Computed values

Crystal & Symmetry & Functional & Remark & ω_max(Γ) [cm-1] \\
\hline
GeTe2O6 & No. 14 & DFT-r2SCAN & without LO-TO splitting & 795 \\